We ran r2SCAN on tetragonal BaGe₂P₂ (P4₂mc, No. 105) and found that its number of 5p electrons per barium atom in filled states is 6.0, its occupied Ba 5p band centre relative to the VBM is -13.52 eV, its number of 4s electrons per germanium atom in filled states is 1.3, its occupied Ge 4s band centre relative to the VBM is -9.18 eV, its number of 4p electrons per germanium atom in filled states is 2.6 and its number of 3p electrons per phosphorus atom in filled states is 4.1. We ran r2SCAN on AgZn2 (Cmcm) and found that its number of 4d electrons per silver atom in filled states is 9.9, its DOS-weighted average of E − E_F over occupied Ag 4d states is -5.39 eV, its number of 3d electrons per zinc atom in filled states is 10 and its DOS-weighted average of E − E_F over occupied Zn 3d states is -7.80 eV. We ran r2SCAN on tetragonal HfZr₂Au intermetallic (P4/mmm, No. 123) and found that its number of 5d electrons per hafnium atom in filled states is 3.0, its DOS-weighted average of E − E_F over occupied Hf 5d states is -1.38 eV, its number of 4d electrons per zirconium atom in filled states is 3.1, its DOS-weighted average of E − E_F over occupied Zr 4d states is -1.64 eV, its number of 5d electrons per gold atom in filled states is 9.6 and its DOS-weighted average of E − E_F over occupied Au 5d states is -5.28 eV. When triclinic cerium pentaphosphate is calculated with r2SCAN+U, the number of 5d electrons per cerium atom in filled states is 1.0, the occupied Ce 5d band centre relative to the VBM is -6.42 eV, the number of 4f electrons per cerium atom in filled states is 1.1, the occupied Ce 4f band centre relative to the VBM is -0.23 eV, the number of 3p electrons per phosphorus atom in filled states is 0.9 and the occupied P 3p band centre relative to the VBM is -7.73 eV. When orthorhombic VRhIr intermetallic (Cmcm, No. 63) is calculated with r2SCAN, the number of 3d electrons per vanadium atom in filled states is 3.8, the DOS-weighted average of E − E_F over occupied V 3d states is -2.29 eV, the number of 4d electrons per rhodium atom in filled states is 8.2, the DOS-weighted average of E − E_F over occupied Rh 4d states is -3.23 eV, the number of 5d electrons per iridium atom in filled states is 7.9 and the DOS-weighted average of E − E_F over occupied Ir 5d states is -3.57 eV. We ran r2SCAN on orthorhombic aluminum oxyfluoride (AlOF) (Pnma, No. 62) and found that its number of 3p electrons per aluminum atom in filled states is 0.6, its occupied Al 3p band centre relative to the VBM is -3.85 eV, its number of 2p electrons per oxygen atom in filled states is 5.2, its occupied O 2p band centre relative to the VBM is -1.97 eV, its number of 2p electrons per fluorine atom in filled states is 5.7 and its occupied F 2p band centre relative to the VBM is -4.27 eV. When orthorhombic barium gallium tin selenide Ba₂GaSnSe₅ (Cmc2₁, No. 36) is calculated with r2SCAN+rVV10, the number of 5p electrons per barium atom in filled states is 6.0, the DOS-weighted average of E − E_F over occupied Ba 5p states is -13.04 eV, the number of 4s electrons per gallium atom in filled states is 1.1, the DOS-weighted average of E − E_F over occupied Ga 4s states is -7.49 eV, the number of 4p electrons per gallium atom in filled states is 1.7 and the number of 5s electrons per tin atom in filled states is 1.6. When rhombohedral cobalt aluminum selenide CoAl₂Se₄ (R3̄m, No. 166) is calculated with r2SCAN+rVV10, the number of 3d electrons per cobalt atom in filled states is 7.4, the occupied Co 3d band centre relative to the VBM is -2.69 eV, the number of 3p electrons per aluminum atom in filled states is 1.6, the number of 4p electrons per selenium atom in filled states is 4.7 and the occupied Se 4p band centre relative to the VBM is -3.77 eV. When monoclinic PbFe₃O₁₃P₃ (P2₁/m, No. 11) is calculated with r2SCAN+U, the number of 6s electrons per lead atom in filled states is 1.9, the occupied Pb 6s band centre relative to the VBM is -4.75 eV, the number of 6p electrons per lead atom in filled states is 0.8, the occupied Pb 6p band centre relative to the VBM is -3.72 eV, the number of 3d electrons per iron atom in filled states is 5.6 and the occupied Fe 3d band centre relative to the VBM is -5.75 eV. When tetragonal potassium platinum boride KPt₄B₄ (I4/m, No. 87) is calculated with r2SCAN, the number of 3p electrons per potassium atom in filled states is 6.0, the DOS-weighted average of E − E_F over occupied K 3p states is -13.95 eV, the number of 5d electrons per platinum atom in filled states is 8.7, the DOS-weighted average of E − E_F over occupied Pt 5d states is -4.51 eV, the number of 2p electrons per boron atom in filled states is 2.5 and the DOS-weighted average of E − E_F over occupied B 2p states is -5.00 eV. When hexagonal manganese ruthenium arsenide MnRuAs (P6̄2m, No. 189) is calculated with r2SCAN, the number of 3d electrons per manganese atom in filled states is 5.5, the DOS-weighted average of E − E_F over occupied Mn 3d states is -3.40 eV, the number of 4d electrons per ruthenium atom in filled states is 7.5, the DOS-weighted average of E − E_F over occupied Ru 4d states is -2.71 eV, the number of 4s electrons per arsenic atom in filled states is 1.6 and the DOS-weighted average of E − E_F over occupied As 4s states is -12.79 eV. We ran r2SCAN on tetragonal Mn₂Ca₂As₂N (I4/mmm, No. 139) and found that its number of 3d electrons per manganese atom in filled states is 5.4, its DOS-weighted average of E − E_F over occupied Mn 3d states is -3.23 eV, its number of 4s electrons per arsenic atom in filled states is 1.8, its DOS-weighted average of E − E_F over occupied As 4s states is -10.63 eV, its number of 4p electrons per arsenic atom in filled states is 4.6 and its DOS-weighted average of E − E_F over occupied As 4p states is -2.40 eV. We ran r2SCAN+rVV10 on orthorhombic Fr₃BrF₂ (Immm, No. 71) and found that its number of 4p electrons per bromine atom in filled states is 5.8, its occupied Br 4p band centre relative to the VBM is -0.28 eV, its number of 2p electrons per fluorine atom in filled states is 5.8 and its occupied F 2p band centre relative to the VBM is -0.89 eV. We ran r2SCAN on orthorhombic barium gold gallium germanide Ba₂Au₆GaGe (Immm, No. 71) and found that its number of 5p electrons per barium atom in filled states is 6.0, its DOS-weighted average of E − E_F over occupied Ba 5p states is -14.30 eV, its number of 5d electrons per gold atom in filled states is 9.7, its DOS-weighted average of E − E_F over occupied Au 5d states is -4.68 eV, its number of 4s electrons per gallium atom in filled states is 1.3 and its DOS-weighted average of E − E_F over occupied Ga 4s states is -7.59 eV. We ran r2SCAN on TlCd(NO2)3 (R3) and found that its number of 6s electrons per thallium atom in filled states is 2.0, its occupied Tl 6s band centre relative to the VBM is -3.23 eV, its number of 6p electrons per thallium atom in filled states is 0.5, its occupied Tl 6p band centre relative to the VBM is -5.16 eV, its number of 4d electrons per cadmium atom in filled states is 10 and its occupied Cd 4d band centre relative to the VBM is -6.88 eV. When orthorhombic iron tantalum selenide FeTaSe₃ (Cmc2₁, No. 36) is calculated with r2SCAN+rVV10, the number of 3d electrons per iron atom in filled states is 6.5, the DOS-weighted average of E − E_F over occupied Fe 3d states is -2.78 eV, the number of 5d electrons per tantalum atom in filled states is 3.9, the number of 4p electrons per selenium atom in filled states is 4.5 and the DOS-weighted average of E − E_F over occupied Se 4p states is -3.33 eV. We ran r2SCAN on NaZnHP2O7 (P-1) and found that its number of 3d electrons per zinc atom in filled states is 10, its occupied Zn 3d band centre relative to the VBM is -3.52 eV, its number of 1s electrons per hydrogen atom in filled states is 0.4, its occupied H 1s band centre relative to the VBM is -7.74 eV, its number of 3p electrons per phosphorus atom in filled states is 1.1 and its occupied P 3p band centre relative to the VBM is -5.34 eV. When Mo6Ga31 (P-1) is calculated with r2SCAN, the number of 4d electrons per molybdenum atom in filled states is 5.7, the DOS-weighted average of E − E_F over occupied Mo 4d states is -2.90 eV, the number of 4s electrons per gallium atom in filled states is 1.1, the DOS-weighted average of E − E_F over occupied Ga 4s states is -6.57 eV, the number of 4p electrons per gallium atom in filled states is 1.9 and the DOS-weighted average of E − E_F over occupied Ga 4p states is -4.09 eV. We ran r2SCAN on KNF6 (R-3m) and found that its number of 3p electrons per potassium atom in filled states is 6.0, its occupied K 3p band centre relative to the VBM is -9.24 eV, its number of 2p electrons per nitrogen atom in filled states is 2.0, its occupied N 2p band centre relative to the VBM is -7.05 eV, its number of 2p electrons per fluorine atom in filled states is 5.2 and its occupied F 2p band centre relative to the VBM is -1.80 eV. We ran r2SCAN on orthorhombic gallium niobium oxide GaNb₃O₉ (Pmc2₁, No. 26) and found that its number of 4s electrons per gallium atom in filled states is 0.5, its occupied Ga 4s band centre relative to the VBM is -5.65 eV, its number of 4p electrons per gallium atom in filled states is 0.7, its occupied Ga 4p band centre relative to the VBM is -3.65 eV, its number of 4d electrons per niobium atom in filled states is 2.5 and its occupied Nb 4d band centre relative to the VBM is -3.43 eV. We ran r2SCAN+rVV10 on monoclinic C₈H₄Br₃N (P2₁/c, No. 14) and found that its number of 4p electrons per bromine atom in filled states is 5.0 and its occupied Br 4p band centre relative to the VBM is -3.07 eV. We ran r2SCAN on orthorhombic HfRh intermetallic (Immm, No. 71) and found that its number of 5d electrons per hafnium atom in filled states is 2.9, its DOS-weighted average of E − E_F over occupied Hf 5d states is -2.80 eV, its number of 4d electrons per rhodium atom in filled states is 8.3 and its DOS-weighted average of E − E_F over occupied Rh 4d states is -3.14 eV. When orthorhombic cerium actinium vanadium nitride CeAcVN₄ (Cmcm, No. 63) is calculated with r2SCAN, the number of 5d electrons per cerium atom in filled states is 1.6, the DOS-weighted average of E − E_F over occupied Ce 5d states is -2.85 eV, the number of 4f electrons per cerium atom in filled states is 1.0, the DOS-weighted average of E − E_F over occupied Ce 4f states is -1.24 eV, the number of 6d electrons per actinium atom in filled states is 1.3 and the DOS-weighted average of E − E_F over occupied Ac 6d states is -3.07 eV. We ran r2SCAN on tetragonal YAu₂Ga₂ intermetallic (I4/mmm, No. 139) and found that its number of 4p electrons per gallium atom in filled states is 2.3 and its DOS-weighted average of E − E_F over occupied Ga 4p states is -3.77 eV. When orthorhombic Cu₇Zn₂Ga₂ intermetallic (Imm2, No. 44) is calculated with r2SCAN, the number of 4p electrons per gallium atom in filled states is 3.0 and the DOS-weighted average of E − E_F over occupied Ga 4p states is -3.90 eV. We ran r2SCAN on hexagonal Hf₆MnGa₂ intermetallic (P6̄2m, No. 189) and found that its number of 4p electrons per gallium atom in filled states is 2.5 and its DOS-weighted average of E − E_F over occupied Ga 4p states is -2.37 eV. We ran r2SCAN+rVV10 on C12H36Cl2MoP4 (I-42m) and found that its number of 3p electrons per chlorine atom in filled states is 5.6 and its occupied Cl 3p band centre relative to the VBM is -3.40 eV. We ran r2SCAN on Rh2GeBi (Pmc21) and found that its number of 6s electrons per bismuth atom in filled states is 1.7, its DOS-weighted average of E − E_F over occupied Bi 6s states is -11.58 eV, its number of 6p electrons per bismuth atom in filled states is 3.0 and its DOS-weighted average of E − E_F over occupied Bi 6p states is -3.77 eV. When cubic DyPd₂Sn intermetallic (Fm3̄m, No. 225) is calculated with r2SCAN, the number of 5p electrons per tin atom in filled states is 2.9 and the DOS-weighted average of E − E_F over occupied Sn 5p states is -3.08 eV. When quadruple perovskite Cr₄Cu₃LaO₁₂ is calculated with r2SCAN+U, the number of 3d electrons per chromium atom in filled states is 4.0, the occupied Cr 3d band centre relative to the VBM is -2.61 eV, the number of 2p electrons per oxygen atom in filled states is 4.9 and the occupied O 2p band centre relative to the VBM is -3.65 eV. When monoclinic indium gallium fluoride In₂GaF₅ (C2/c, No. 15) is calculated with r2SCAN+rVV10, the number of 4p electrons per gallium atom in filled states is 0.6, the occupied Ga 4p band centre relative to the VBM is -6.20 eV, the number of 2p electrons per fluorine atom in filled states is 5.5 and the occupied F 2p band centre relative to the VBM is -4.90 eV. When monoclinic AlLaGeO₅ (C2/c, No. 15) is calculated with r2SCAN, the number of 5d electrons per lanthanum atom in filled states is 1.1, the occupied La 5d band centre relative to the VBM is -2.94 eV, the number of 4f electrons per lanthanum atom in filled states is 0.2, the occupied La 4f band centre relative to the VBM is -1.92 eV, the number of 3p electrons per aluminum atom in filled states is 0.7 and the occupied Al 3p band centre relative to the VBM is -3.79 eV.